DFT results

Task: estimate the r2SCAN+SOC result for tetragonal Zr₃RuZn₂ [P4/mmm, No. 123].
Answer: DOS within ~0.4 eV of EF 0.477 states/eV per atom